r2SCAN+rVV10 gives As1 In1 Se1 Zn1 (space group Pmn21) a bulk elastic modulus of 62 GPa.

r2SCAN+rVV10 gives AgCu3In4Te8 (space group P1) a bulk elastic modulus of 50 GPa.

DFT-r2SCAN gives Cr12 Rh17 (space group I-43m) a bulk elastic modulus of 192 GPa.

DFT-r2SCAN predicts that Cu2 Hg1 Se2 Sn1 Te2 (space group C2) has a bulk elastic modulus of 54 GPa.